B2 VRu, Cr replacing vanadium, x_Cr = 25% by PBEsol+DMFT -> largest screened d-shell local moment in the paramagnetic phase 2.534 Bohr magnetons, largest instantaneous d-shell magnetic moment 3.055 Bohr magnetons
Hf5GaSb3 (space group P63/mcm), Ge substituting for Ga, 1 in 4 by BLYP -> density of states within about 0.4 eV of the Fermi energy 0.422 states/eV per atom
Ba2Al (space group I4/mmm) by HSE06 hybrid DFT -> density of states within about 0.4 eV of the Fermi energy 0.725 states/eV per atom
MnPt6Ni5 (space group P2/m) by HISS -> density of states within about 0.4 eV of the Fermi energy 0.268 states/eV per atom, spin polarization near the Fermi level -24.27 %, maximum local spin moment 4.272 Bohr magnetons
MgV2O4 (space group I41/amd) by PBEsol+DMFT -> largest screened d-shell local moment in the paramagnetic phase 1.917 Bohr magnetons, largest instantaneous d-shell magnetic moment 2.138 Bohr magnetons
BaLa2RuO6 (space group R-3) by r2SCAN meta-GGA -> maximum local spin moment 1.559 Bohr magnetons
Ga6AlN7 (space group Cm), neutral vacancy on the Ga sublattice (site 1 of 6), vs. pure elements, 28 atoms/cell by r2SCAN meta-GGA -> defect formation enthalpy ΔH_f 7.39 eV
Zn3Ta2O8 (space group C2/c), Co replacing Zn (site 1 of 2), site fraction 1/6 by DFT (PBEsol) -> net μ_spin per cell 3 Bohr magnetons, maximum local spin moment 2.489 Bohr magnetons
V5W3 (space group Cmmm) by HISS -> density of states within about 0.4 eV of the Fermi energy 0.749 states/eV per atom, Hill-averaged shear modulus G_H 72.49 GPa, E_Hill 198.7 GPa, VRH Poisson's ratio 0.370, longitudinal acoustic velocity (polycrystalline average) 5.439 km s⁻¹, transverse wave speed c_T in a polycrystalline solid 2.467 km s⁻¹
Nb5Ga3 (101) surface (space group I4/mcm), film thickness 11.3 Å by DFT (PBEsol) -> surface formation energy 2.35 J/m^2
Pd8AgZn2 (space group C2/m), neutral H interstitial, 33-atom cell, from the pure elements by PET-MAD-S 1.6 (machine-learned potential) -> defect formation enthalpy ΔH_f -0.01 eV
HfTiMoCo (110) surface (space group F-43m), film thickness 4.4 Å by HSEsol -> calculated electronic band gap 0.00 eV
MgInVCl6 (space group P312), (11-20) surface, 6.3 Å film by optB88-vdW -> valence band maximum below the vacuum level 5.84 eV
Ca2AsH (space group Cmcm), Pb substituting for Ca (12-fold site), 1 in 16 by r2SCAN meta-GGA -> energy of substitution 2.82 eV
CsSnF2Br (space group Cm), neutral vacancy on the Sn sublattice, vs. pure elements, 35 atoms/cell by SevenNet-0 (machine-learned potential) -> defect formation enthalpy ΔH_f 1.01 eV
MgSc2SnO6 (space group P-3m1) by r2SCAN+D3(BJ)-ATM -> orientationally averaged effective hole mass (harmonic average) 1.908 m₀